Si-site Ta at the Σ11 symmetric tilt grain boundary with (113) boundary plane and [1$\bar{1}$0] tilt axis in fluorite CoSi$_{2}$, energetically preferred site, 0.94 nm² of boundary area per solute atom | r2SCAN meta-GGA | d$_{min}$(Ta-Co) at the Ta solute: 2.37 Å | d$_{min}$(Ta-Si) at the Ta solute: 2.61 Å | Q$_{Bader}$(Ta solute): 1.35 e | μ$_{Hirshfeld}$(Ta solute): 0.00 μB | Voronoi volume V$_{V}$ of solute Ta: 14.7 Å^3